## Al(hfac)Cl2 adsorbed on Al/Cu-terminated θ-CuAl2(101), hfac: hexafluoroacetylacetonate
detailed balance with unit sticking on r²SCAN+rVV10//rev-vdW-DF2 results
remark: the same calculation in rev-vdW-DF2 missed its lab check on binding energies; the surface itself rearranges
log10 of the thermal desorption rate constant k_des in s⁻¹ at 200 °C: 0.5
log10 of the thermal desorption rate constant k_des in s⁻¹ at 300 °C: 3.6
log10 of the thermal desorption rate constant k_des in s⁻¹ at 400 °C: 5.8

## C2H6 adsorbed on the Rh(100) surface
detailed balance with unit sticking on r²SCAN+rVV10//rev-vdW-DF2 results
remark: the same calculation in rev-vdW-DF2 missed its lab check on binding energies
log10 of the thermal desorption rate constant k_des in s⁻¹ at 200 °C: 9.9
log10 of the thermal desorption rate constant k_des in s⁻¹ at 300 °C: 10.5
log10 of the thermal desorption rate constant k_des in s⁻¹ at 400 °C: 11.0

## CH3N(CH3)CH2C(CH3)O adsorbed on Al/Cu-terminated η2-CuAl(001) (axes b < c < a)
detailed balance with unit sticking on RPBE//rev-vdW-DF2 results
remark: the same calculation in rev-vdW-DF2 missed its lab check on binding energies
log10 of the thermal desorption rate constant k_des in s⁻¹ at 200 °C: 7.3
log10 of the thermal desorption rate constant k_des in s⁻¹ at 300 °C: 9.5
log10 of the thermal desorption rate constant k_des in s⁻¹ at 400 °C: 11.1